Calculated properties

We ran r2SCAN on r2SCAN+rVV10 geometries on a free-standing ZrO₂ slab (parent phase: monoclinic P21/c, orientation: (001), cation layers: 6) (2×1 cell, bare, 1 Ba and 1 V_O per 54 Å² cell with Ba substituted for Zr, dopants in the outermost cation layer) (remark: not checked against measurements) and found that its incorporation energy per Ba dopant from rocksalt BaO, with monoclinic ZrO₂ as by-product is -1.452 eV per Ba and its Δ(E_vac,near − E_vac,far) on doping (faces near to and far from the dopants) is -2.25 eV.